DFT results

UPtGa5 (P4/mmm)
functional: MS0
DOS within ~0.2 eV of E_F: 0.857 states/eV per atom
near-E_F spin polarization: 57.86 %

MnCoCdSi (P4mm), +3.6% (100) biaxial strain
functional: DFT (PBEsol)
DOS within ~0.2 eV of E_F: 0.442 states/eV per atom
⟨v_F⟩: 3.860 10⁵ m/s
near-E_F spin polarization: -9.66 %
largest atomic spin magnetic moment: 2.594 μ_B
energy relative to the unstrained structure: 27.92 meV/atom
direction-averaged in-plane stress σ_ip (positive for tension): 9.036 GPa

La2Rh4FeBi3 (P-4m2)
functional: N12
remark: not the ground state
DOS within ~0.2 eV of E_F: 0.725 states/eV per atom
near-E_F spin polarization: -10.15 %
largest atomic spin magnetic moment: 2.709 μ_B

TiMoTaC3 (P3m1), P = 8 GPa
functional: vdW-DF3-opt2
DOS within ~0.2 eV of E_F: 0.387 states/eV per atom

In3Sn5 (Pmmm)
functional: DFT (PBEsol)
DOS within ~0.2 eV of E_F: 0.475 states/eV per atom

RbIr3O6 (C2/m)
functional: DFT (LDA)
DOS within ~0.2 eV of E_F: 0.725 states/eV per atom

La3Ni2Ge2 (Immm)
functional: hybrid DFT (HSE06)
DOS within ~0.2 eV of E_F: 0.506 states/eV per atom

In5N2As2Sb (Cm)
functional: DFT (PBEsol)
DOS within ~0.2 eV of E_F: 0.133 states/eV per atom